Computed values

Within DFT (PBEsol), cadmium tin selenide (CdSnSe$_{2}$) (space group #123) is found to have an atomic volume of 24.2 A^3/atom.

Nb$_{5}$Pd intermetallic (space group #65) was studied in optPBE-vdW, where its atomic volume equals 17.7 A^3/atom.